DFT (PBEsol) gives CaPd$_{2}$GeSi in I4mm, tetragonal a formation energy per atom of -0.80 eV/atom. optB88-vdW predicts that vacancy-ordered double perovskite Cs$_{2}$TeCl$_{6}$ (remark: doubtful: it includes the strain energy of another functional's geometry) has a formation energy per atom of -1.58 eV/atom.